When the (100) surface of BaFeRhP2 (I-4m2) (7.7 Å film) is calculated with SevenNet-0 (machine-learned potential), the surface energy is 0.75 J/m².